r²SCAN predicts that a (110) slab of Mn4Co3Ni [P4/mmm, no. 123] (10.0 Å thick layer) has an electronic density of states near the Fermi level (within about 0.2 eV) of 0.600 states/eV per atom, a degree of spin polarisation around EF of 39.98 % and a largest on-site spin moment of 3.831 μ_B. PBEsol predicts that Pt2PdSi4 [R-3m, no. 166] has an electronic density of states near the Fermi level (within about 0.2 eV) of 0.332 states/eV per atom, a G_VRH of 39.41 GPa, a VRH-averaged elastic modulus E of 109.8 GPa, an elastic stiffness coefficient c11 of 210.0 GPa, an elastic stiffness coefficient c12 of 171.6 GPa and an elastic stiffness coefficient c13 of 108.2 GPa. optPBE-vdW predicts that a (110) slab of CoNi3 [P4/mmm, no. 123] (6.9 Å thick layer) has an electronic density of states near the Fermi level (within about 0.2 eV) of 1.437 states/eV per atom, a degree of spin polarisation around EF of -74.65 % and a largest on-site spin moment of 1.844 μ_B. r²SCAN predicts that WNi3 [P63/mmc] has an electronic density of states near the Fermi level (within about 0.2 eV) of 0.913 states/eV per atom. SCAN+rVV10 predicts that a (11-20) slab of Pd2In3 [P-3m1, no. 164] (9.1 Å thick layer) has an electronic density of states near the Fermi level (within about 0.2 eV) of 0.367 states/eV per atom. r²SCAN predicts that a (010) slab of HfPTe [Immm, no. 71] (11.1 Å thick layer) has an electronic density of states near the Fermi level (within about 0.2 eV) of 0.082 states/eV per atom. TM predicts that MgVRu2 [P4/mmm] has an electronic density of states near the Fermi level (within about 0.2 eV) of 0.703 states/eV per atom and an average Fermi velocity of 3.712 10⁵ m/s. PBEsol gives the (001) surface of Ni8Al [I4/mmm] (3.5 Å film) an electronic density of states near the Fermi level (within about 0.2 eV) of 1.666 states/eV per atom, a degree of spin polarisation around EF of -71.83 % and a largest on-site spin moment of 0.571 μ_B. HSE06 gives a (110) slab of ThSb [Pm-3m, no. 221] (8.1 Å thick layer) an electronic density of states near the Fermi level (within about 0.2 eV) of 0.667 states/eV per atom. vdW-DF-C09 predicts that a (110) slab of Sc3Ru2Cu [P4/mmm, no. 123] (9.1 Å thick layer) (remark: doubtful) has an electronic density of states near the Fermi level (within about 0.2 eV) of 0.692 states/eV per atom. v2-sregTM predicts that Mg2Pd3Zn [P4/mmm] has an electronic density of states near the Fermi level (within about 0.2 eV) of 0.284 states/eV per atom. AM05 gives a (101) slab of Zr4FeAg [P4/mcc, no. 124] (8.4 Å thick layer) an electronic density of states near the Fermi level (within about 0.2 eV) of 1.130 states/eV per atom.